Simulation summary

| Crystal | Space group | Method | Refractive index perpendicular to the c axis at 589 nm | Index of refraction for c-polarized light (589 nm) |
|---|---|---|---|---|
| ZrNF | R-3m | r2SCAN shifted to the HSE06 gap | 2.47 | 2.30 |